{"compound": "barium diselenite (BaSe2O5)", "space_group": "C2/c", "system": "atomically thin sheet, 1L", "method": "TASK", "electron affinity [eV]": 2.26}